{"formula": "bare a-InGaZnO4 surface", "case": "O atom (bonded to H and C, and to Zn of the surface; donating an H bond to O) of intact adsorbed iPrOH, coverage 0.86 per nm²", "xc": "HSE06 ΔSCF on r2SCAN+rVV10 geometries", "remark": "not checked against measurements; one small patch, and a learned potential made the glass", "core-level O 1s binding-energy shift (relative to O bonded to H and C in gaseous iPrOH) [eV]": 0.25}